Computed values

PET-OMat-S (machine-learned potential) gives TaNb₃B₃C [Cm, No. 8] (remark: doubtful: the cell and its end members may not have kept one structure) a ΔE_mix vs. Cm TaNb₃B₄ and Cm TaNb₃C₄ of 178.1 meV atom⁻¹.